Ga8As7N in F-43m, #216 | G0W0 from HSE06 with spin-orbit coupling | E_inv (G0W0, negative for inverted bands) -0.62 eV | class margin from G₀W₀ quasiparticle energies 0.34 eV | persistent inversion energy in the single-shot GW approximation -0.34 eV